Calculated properties

DFT-r2SCAN run on CaAl2As2 [R-3m, rhombohedral] finished: mean phonon frequency (Ca) = 168 cm-1, mean phonon frequency (Al) = 269 cm-1, mean phonon frequency (As) = 159 cm-1